{"compound": "ScAlN2", "space_group": "Pna21", "method": "HSE06", "theoretical minimum direct band gap [eV]": 4.32}
{"compound": "Mg4HgS5", "space_group": "R3m", "method": "r²SCAN", "theoretical minimum direct band gap [eV]": 1.72}